Task: estimate the r²SCAN result for TcBa$_2$LiN$_4$ (No. 11).
Answer: magnitude of e²qQ/h at the Tc site 4.55 MHz and frequency of the uppermost Tc NQR line 0.728 MHz

Q: What does r²SCAN give for InPbIO$_6$ (No. 149)?
A: The magnitude of e²qQ/h at the O site is 8.74 MHz and the frequency of the uppermost O NQR line is 2.51 MHz.

Q: What does r²SCAN give for Ta$_2$HfGaN$_2$ (No. 194)?
A: The magnitude of e²qQ/h at the Hf site is 83.0 MHz, the frequency of the uppermost Hf NQR line is 17.8 MHz, the EFG V$_{zz}$ (Ta) is 6.98 ×10²¹ V/m², the η$_Q$(Ta) is 0.00, the magnitude of e²qQ/h at the Ta site is 535 MHz and the frequency of the uppermost Ta NQR line is 115 MHz.

Q: What does r2SCAN+U give for MgInNpCl6 (P-31c)?
A: The magnitude of e²qQ/h at the In site is 14.0 MHz, the frequency of the uppermost In NQR line is 2.34 MHz, the EFG V$_{zz}$ (Cl) is -4.47 ×10²¹ V/m², the η$_Q$(Cl) is 0.38, the magnitude of e²qQ/h at the Cl site is 8.83 MHz and the frequency of the uppermost Cl NQR line is 4.52 MHz.

Q: What does r²SCAN give for Al$_2$PdSc (No. 63)?
A: The magnitude of e²qQ/h at the Pd site is 64.7 MHz, the frequency of the uppermost Pd NQR line is 18.9 MHz, the EFG V$_{zz}$ (Al) is 1.39 ×10²¹ V/m², the η$_Q$(Al) is 0.21, the magnitude of e²qQ/h at the Al site is 4.93 MHz and the frequency of the uppermost Al NQR line is 1.47 MHz.

Task: estimate the r2SCAN+rVV10 result for Rb3Ce3MgSe8 (R-3m).
Answer: magnitude of e²qQ/h at the Mg site 0.490 MHz and frequency of the uppermost Mg NQR line 0.147 MHz

Q: What does r²SCAN give for AgTaHf$_2$ (No. 123)?
A: The magnitude of e²qQ/h at the Ta site is 956 MHz, the frequency of the uppermost Ta NQR line is 205 MHz, the EFG V$_{zz}$ (Ag) is -5.28 ×10²¹ V/m² and the η$_Q$(Ag) is 0.00.

Q: What does r²SCAN give for CuTiSiP (No. 129)?
A: The magnitude of e²qQ/h at the Cu site is 11.7 MHz, the frequency of the uppermost Cu NQR line is 5.86 MHz, the EFG V$_{zz}$ (Si) is -3.28 ×10²¹ V/m², the η$_Q$(Si) is 0.00, the EFG V$_{zz}$ (P) is 4.41 ×10²¹ V/m² and the η$_Q$(P) is 0.00.

Q: What does r2SCAN+rVV10 give for La$_2$SrSe$_3$ (No. 164)?
A: The magnitude of e²qQ/h at the La site is 1.12 MHz and the frequency of the uppermost La NQR line is 0.239 MHz.

Task: estimate the r2SCAN+U result for La2CoPdO6 (P21/c).
Answer: magnitude of e²qQ/h at the Co site 88.3 MHz and frequency of the uppermost Co NQR line 18.8 MHz

Q: What does r²SCAN give for GaZnAg$_6$ (No. 2)?
A: The magnitude of e²qQ/h at the Ga site is 36.0 MHz and the frequency of the uppermost Ga NQR line is 18.0 MHz.

Q: What does r2SCAN+U+rVV10 give for Pb$_2$CuO$_4$H$_4$Cl$_2$ (No. 99)?
A: The magnitude of e²qQ/h at the H site is 0.276 MHz and the frequency of the uppermost H NQR line is 0.207 MHz.